* monoclinic C₁₃H₁₄N₂O₄ in P2₁, #4: r2SCAN+rVV10 mean atoms-in-molecules (AIM) charge on C 0.44 e, mean atoms-in-molecules (AIM) charge on H 0.13 e, mean atoms-in-molecules (AIM) charge on O -1.23 e, mean atoms-in-molecules (AIM) charge on N -1.30 e
* tetragonal Ba-Ca-Zn compound Ba₃CaZn₂ in P4mm, #99: r2SCAN meta-GGA mean atoms-in-molecules (AIM) charge on Ba 0.76 e, mean atoms-in-molecules (AIM) charge on Ca 0.90 e, mean atoms-in-molecules (AIM) charge on Zn -1.59 e
* Zr3Ti2Ga3 in P63/mcm: r2SCAN meta-GGA mean atoms-in-molecules (AIM) charge on Zr 1.09 e, mean atoms-in-molecules (AIM) charge on Ti 1.05 e, mean atoms-in-molecules (AIM) charge on Ga -1.79 e
* orthorhombic Hf-Ti-Ni compound HfTiNi in Cmcm, #63: r2SCAN meta-GGA mean atoms-in-molecules (AIM) charge on Hf 0.74 e, mean atoms-in-molecules (AIM) charge on Ti 0.83 e, mean atoms-in-molecules (AIM) charge on Ni -1.39 e
* tetragonal Nb-Au-Al compound NbAuAl in I4mm, #107: r2SCAN meta-GGA mean atoms-in-molecules (AIM) charge on Nb 0.48 e, mean atoms-in-molecules (AIM) charge on Au -1.52 e, mean atoms-in-molecules (AIM) charge on Al 1.04 e
* tetragonal Ta-Nb-Ru compound Ta₄Nb₄Ru in I4/mmm, #139: r2SCAN meta-GGA mean atoms-in-molecules (AIM) charge on Ta 0.23 e, mean atoms-in-molecules (AIM) charge on Nb 0.11 e, mean atoms-in-molecules (AIM) charge on Ru -1.39 e
* rhombohedral rubidium thallium indium chloride (RbTl₂InCl₆) in R3̄, #148: r2SCAN+rVV10 mean atoms-in-molecules (AIM) charge on Rb 0.87 e, mean atoms-in-molecules (AIM) charge on Tl 0.76 e, mean atoms-in-molecules (AIM) charge on In 1.76 e, mean atoms-in-molecules (AIM) charge on Cl -0.69 e
* triclinic C₁₁H₁₁NO₄ in P1̄, #2: r2SCAN+rVV10 mean atoms-in-molecules (AIM) charge on C 0.30 e, mean atoms-in-molecules (AIM) charge on H 0.28 e, mean atoms-in-molecules (AIM) charge on O -1.26 e, mean atoms-in-molecules (AIM) charge on N -1.37 e
* orthorhombic HfAsS in Immm, #71: r2SCAN meta-GGA mean atoms-in-molecules (AIM) charge on Hf 2.00 e, mean atoms-in-molecules (AIM) charge on As -0.84 e, mean atoms-in-molecules (AIM) charge on S -1.16 e
* triclinic Co₂BaSbF₈ in P1̄, #2: r2SCAN+U mean atoms-in-molecules (AIM) charge on Ba 1.74 e, mean atoms-in-molecules (AIM) charge on Co 1.22 e, mean atoms-in-molecules (AIM) charge on Sb 2.23 e, mean atoms-in-molecules (AIM) charge on F -0.80 e
* hexagonal Nb₃Ti₃Ge₂Si in P6̄2m, #189: r2SCAN meta-GGA mean atoms-in-molecules (AIM) charge on Ti 1.15 e, mean atoms-in-molecules (AIM) charge on Nb 0.59 e, mean atoms-in-molecules (AIM) charge on Ge -1.63 e, mean atoms-in-molecules (AIM) charge on Si -1.97 e
* tetragonal V-Fe-Ru compound V₂FeRu₃ in P4/mmm, #123: r2SCAN meta-GGA mean atoms-in-molecules (AIM) charge on V 1.15 e, mean atoms-in-molecules (AIM) charge on Fe 0.50 e, mean atoms-in-molecules (AIM) charge on Ru -0.93 e
* rhombohedral thallium magnesium chloride (Tl₄MgCl₆) in R3̄c, #167: r2SCAN+rVV10 mean atoms-in-molecules (AIM) charge on Tl 0.75 e, mean atoms-in-molecules (AIM) charge on Mg 1.74 e, mean atoms-in-molecules (AIM) charge on Cl -0.79 e
* orthorhombic lanthanum copper indium selenide (La₂CuInSe₅) in Pnma, #62: r2SCAN meta-GGA mean atoms-in-molecules (AIM) charge on La 1.84 e, mean atoms-in-molecules (AIM) charge on Cu 0.36 e, mean atoms-in-molecules (AIM) charge on In 1.23 e, mean atoms-in-molecules (AIM) charge on Se -1.05 e
* cubic Fe-Co-Rh-Ga compound FeCoRhGa in F4̄3m, #216: r2SCAN meta-GGA mean atoms-in-molecules (AIM) charge on Fe 0.56 e, mean atoms-in-molecules (AIM) charge on Co -0.06 e, mean atoms-in-molecules (AIM) charge on Rh -0.90 e, mean atoms-in-molecules (AIM) charge on Ga 0.39 e
* FrMnCmSe3 in Cmcm: r2SCAN+rVV10 mean atoms-in-molecules (AIM) charge on Fr 0.81 e, mean atoms-in-molecules (AIM) charge on Mn 1.03 e, average Bader charge of Cm 1.75 e, mean atoms-in-molecules (AIM) charge on Se -1.20 e